First-principles data

Task: estimate the r²SCAN with HSE06 band edges result for $\mathrm{Zr_{La}}$ in RbLaW$_2$O$_8$ (C2/m, No. 12) (remark: further charges may be stable).
Answer: E$_{CBM}$ - E(0/+1) 0.76 eV and E$_{CBM}$ - E(−1/0) 0.60 eV

Task: estimate the r2SCAN result for Hf$_2$CoPt$_9$ (P4/mmm, No. 123).
Answer: principal component of the electric field gradient at the hafnium site 1.93 ×10²¹ V/m², (V$_{xx}$ − V$_{yy}$)/V$_{zz}$ at the Hf site 0.46, absolute value of the nuclear quadrupole coupling constant of hafnium 158 MHz, highest Hf NQR frequency 33.0 MHz, principal component of the electric field gradient at the cobalt site -2.97 ×10²¹ V/m² and (V$_{xx}$ − V$_{yy}$)/V$_{zz}$ at the Co site 0.52

Task: estimate the HSE06 result for $\mathrm{Ti_{i}}$ in α-TiNBr (Pmmn, No. 59).
Answer: E(+3/+4) - E$_{VBM}$ 0.79 eV and E$_{CBM}$ - E(+3/+4) 0.81 eV

Q: What does r2SCAN give for Sc$_4$MnZn (P$\bar{1}$, No. 2)?
A: The E$_{form}$ is -0.12 eV per atom.

Task: estimate the r²SCAN with HSE06 band edges result for $\mathrm{N_{O}}$ in WMoO$_6$ (Amm2, No. 38) (Wyckoff position 4e at (0.5, 0.24, 0.34)).
Answer: unpaired-electron count n$_{unp}$ at a net charge of -1 0.00

Task: estimate the r2SCAN result for Y$_4$Cu$_3$Al (Pmm2, No. 25).
Answer: (V$_{xx}$ − V$_{yy}$)/V$_{zz}$ at the Al site 0.06

Q: What does r2SCAN give for LaTiSb$_2$ (P4/nmm, No. 129)?
A: The T$_N$ is 165 K, the mean-field ordering temperature is 312 K, the asymptotic Curie temperature is 304 K and the magnon band width is 322 meV.

Task: estimate the r²SCAN+SOC result for TiAu$_4$ (I4/m, No. 87).
Answer: MAE density 0.90 MJ/m³ and magnetic anisotropy energy (MAE) 0.48 meV per magnetic atom

Q: What does r2SCAN give for ScIrZn$_2$ (Pmmn, No. 59)?
A: The principal component of the electric field gradient at the iridium site is 13.5 ×10²¹ V/m² and the (V$_{xx}$ − V$_{yy}$)/V$_{zz}$ at the Ir site is 0.21.

Task: estimate the r2SCAN result for La$_3$AuSi$_3$ (Imm2, No. 44).
Answer: principal component of the electric field gradient at the gold site 36.4 ×10²¹ V/m², (V$_{xx}$ − V$_{yy}$)/V$_{zz}$ at the Au site 0.01, absolute value of the nuclear quadrupole coupling constant of gold 481 MHz and highest Au NQR frequency 240 MHz

Q: What does r2SCAN give for CdZn$_2$O$_3$ (Cc, No. 9)?
A: The root-mean-square displacement of Cd along one axis at 0 K is 0.042 Å, the root-mean-square displacement of Zn along one axis at 0 K is 0.044 Å and the root-mean-square displacement of O along one axis at 0 K is 0.056 Å.

Q: What does r²SCAN+SOC give for Mg$_2$VSbO$_6$ (R3, No. 146)?
A: The MAE density is -0.16 MJ/m³ and the magnetic anisotropy energy (MAE) is -0.11 meV per magnetic atom.

Task: estimate the r²SCAN+rVV10 result for the 189Os Mössbauer spectrum of CsAgOsCl6 (C2).
Answer: Os quadrupole interaction eQV_zz 24.52 mm/s, principal component of the electric field gradient at the osmium site 34.4 ×10²¹ V/m² and (V$_{xx}$ − V$_{yy}$)/V$_{zz}$ at the Os site 0.64

Task: estimate the r2SCAN result for Ca2Au2Zn3 (C2/m).
Answer: absolute value of the nuclear quadrupole coupling constant of gold 244 MHz and highest Au NQR frequency 123 MHz

Task: estimate the HSE06+SOC result for an In$_{0.4375}$Al$_{0.5625}$As$_{0.375}$P$_{0.625}$/AlGaAs (Al fraction 0.6875) heterostructure, pseudomorphic on GaAs(110).
Answer: conduction band offset of Al$_{0.6875}$Ga$_{0.3125}$As with respect to In$_{0.4375}$Al$_{0.5625}$As$_{0.375}$P$_{0.625}$ 0.123 eV

Q: What does r²SCAN+SOC give for Mg$_3$CrHf$_2$N$_6$ (C2/m, No. 12)?
A: The MAE density is 0.22 MJ/m³ and the magnetic anisotropy energy (MAE) is 0.17 meV per magnetic atom.

Task: estimate the r2SCAN result for La2RuIrB2N2 (P-4m2).
Answer: principal component of the electric field gradient at the boron site -1.29 ×10²¹ V/m², (V$_{xx}$ − V$_{yy}$)/V$_{zz}$ at the B site 0.15, absolute value of the nuclear quadrupole coupling constant of boron 1.27 MHz and highest B NQR frequency 0.637 MHz

Task: estimate the r²SCAN+rVV10 with HSE06 band edges result for a Bi$_3$Se$_4$(0001) [R$\bar{3}$m]/Bi$_2$Se$_3$O$_{10}$(110) [C2/c] stack (remark: this method failed a lab check: a barrier's change between two metals on one substrate).
Answer: Schottky barrier height for electrons 1.32 eV

Q: What does r²SCAN+rVV10 give for NiMnTeS (R3m, No. 160)?
A: The root-mean-square displacement of Ni along one axis at 298 K is 0.109 Å, the root-mean-square displacement of Mn along one axis at 298 K is 0.122 Å, the root-mean-square displacement of Te along one axis at 298 K is 0.110 Å and the root-mean-square displacement of S along one axis at 298 K is 0.116 Å.

Task: estimate the HSE06+SOC result for n-type conduction in tetradymite (Bi$_2$Te$_2$S) (R$\bar{3}$m, No. 166).
Answer: absolute Seebeck coefficient S(T = 900 K) at doping level N = 1e+18 cm⁻³ -59 μV/K

Q: What does r2SCAN give for BaPdPtO$_6$ (P312, No. 149)?
A: The root-mean-square displacement of Ba along one axis at 298 K is 0.101 Å, the root-mean-square displacement of Pd along one axis at 298 K is 0.077 Å, the root-mean-square displacement of Pt along one axis at 298 K is 0.077 Å and the root-mean-square displacement of O along one axis at 298 K is 0.105 Å.

Q: What does r²SCAN+rVV10 with HSE06 band edges give for $\mathrm{Mn_{Zn}}$ in CdZnTe$_2$ (Cm, No. 8) (2a (0.49, 0, 0.49), allowed μ$_i$ giving the lowest defect ΔH$_f$)?
A: The formation energy (charge 0, Fermi level at VBM) is 0.03 eV.

Q: What does r²SCAN+SOC give for CaCo5Ge3 (Cmcm)?
A: The MAE density is 0.24 MJ/m³, the magnetic anisotropy energy (MAE) is 0.039 meV per magnetic atom, the anisotropy field is 1.2 T, the dimensionless magnetic hardness (κ) is 1.07 and the theoretical (BH)_max is 52 kJ/m³.

Q: What does r2SCAN give for SiO$_2$ with a Lu$_3$Ni overlayer (remark: a learned potential made the glass; the effective work function missed its lab check)?
A: The unrelaxed work of separation is 2.589 J m⁻².